{"compound": "Sn2NiCu4Ag", "space_group": "R3m, No. 160", "system": "at 2 GPa", "method": "GGA-PBEsol", "change in volume [%]": -1.458}
{"compound": "tetragonal ZrOS", "method": "LDA", "calculated band gap [eV]": 0.60}